DFT results

## pyrite-type zinc peroxide
r²SCAN results
calculated density: 5.59 g/cc
decomposition energy (negative if stable): 213 meV atom⁻¹
cohesive energy: 3.27 eV/atom
lab value: density = 5.5 g/cm³ (298 K)

## MnNiAs (manganese nickel arsenide) (Pnma), (210)-oriented surface
RPBE results
E_ads(H) from RPBE: -0.42 eV
E_ads(O) from RPBE: 0.48 eV
ΔE_H* − ΔE_O* (RPBE): -0.91 eV

## PtAsS (Pbcn)
HSE06+D3 results
average volume per atom: 19.1 Å³/atom

## Ti20HfPt3Ba24O72 (P3m1)
r²SCAN results
calculated density: 6.37 g/cc
decomposition energy (negative if stable): 6 meV atom⁻¹
cohesive energy: 6.30 eV/atom

## hexagonal Al4SiC4, (20-21)-oriented surface
r²SCAN results
remark: may be polar
surface energy σ: 2.07 J/m2

## ordered CdTe0.25Se0.5S0.25 (I-42m)
r²SCAN+rVV10 results
calculated density: 5.51 g/cc
decomposition energy (negative if stable): 11 meV atom⁻¹
cohesive energy: 2.70 eV/atom

## Ca-Pt-Ga compound Ca2Pt2Ga (C2/c)
LDA results
calculated density: 8.98 g/cc
decomposition energy (negative if stable): -46 meV atom⁻¹
DOS(E_F): 0.32 per eV per atom

## Fe-Ga compound Fe6Ga5 (C2/m)
r²SCAN results
crystal elongation from the Wulff construction: 1.012
flatness of the crystal's equilibrium form: 1.12
area fraction of the dominant facet family in the Wulff shape: 15 %
weighted surface energy of the Wulff shape: 1.67 J/m2
formation energy E_f of 5 nm NPs: 0.065 eV/atom
Wulff crystal sphericity: 0.96